band alignment (HSE06, as a correction to r2SCAN) run on monoclinic La2O2(SO4) (C2/c), (20-1)-oriented surface, against: GaN (remark: about 0.7 eV less on a face of like energy) finished: HSE06 conduction band offset relative to GaN = 2.78 eV
band alignment (HSE06, as a correction to r2SCAN) run on GdGaO3 (Pnma), (010) surface, against: GaN (remark: about 0.7 eV more on a face of like energy) finished: HSE06 conduction band offset relative to GaN = 1.21 eV